Computed values

RS-DDH gives BFCl2 (Cmcm, #63) (at 3 GPa) a calculated E_g^dir of 8.695 eV. r²SCAN gives MgCd2Zn3O6 (P3m1) a calculated E_g^dir of 0.372 eV. SCAN+rVV10 gives Mg3CdZn4Se8 (P3m1, #156) a calculated E_g^dir of 1.498 eV. DD-r2SCANH predicts that CsRbSn2O3 (R-3m, #166) (at 6 GPa) has a calculated E_g^dir of 1.785 eV. PBEsol0+SOC predicts that Pb3SnS4 (R-3m, #166) (remark: doubtful: the k-mesh, or the interpolation on it, may be too coarse) has a calculated E_g^dir of 0.253 eV. AK13 gives Mg3HgZn2Te6 (P3m1, #156) a calculated E_g^dir of 1.580 eV. B3PW91 gives MgTiN2 (R-3m, #166) a calculated E_g^dir of 2.908 eV. GW (G0W0 from HSE06) gives Zr3SSe5 (P3m1) (at 1 GPa) a calculated E_g^dir of 1.898 eV.